First-principles data

* orthorhombic AlGaTl3Sb5 in No. 44: OFR2 density of states within about 0.2 eV of the Fermi level 0.055 states/eV per atom
* trigonal Sn3SeTe2 in No. 164, P3m1 configuration, 17% heteroatomic pairs: DFT (r2SCAN) calculated band gap 0.00 eV
* trigonal Hg3Be3SeTe5 in No. 156, under uniaxial strain of -1% in the [0001] direction: DFT (PBEsol) volume 27.0 Å³ per atom
* cubic Zn2Si in No. 225: DFT (r2SCAN) volume 16.6 Å³ per atom
* KAlSe2 in I-42d: DFT (PBEsol) formation energy -1.08 eV per atom
* orthorhombic CoScC2 in No. 38: hybrid DFT (HSE06) density of states within about 0.2 eV of the Fermi level 0.207 states/eV per atom
* orthorhombic Cu3Pt2Co in No. 47, +1% (001) biaxial strain: hybrid DFT (HSE06) density of states within about 0.2 eV of the Fermi level 0.272 states/eV per atom, spin polarisation near the Fermi level -13.80 %, largest spin moment on one atom 2.412 μB
* trigonal Cd3SeTe2 in No. 164: DFT (r2SCAN) bulk modulus 58 GPa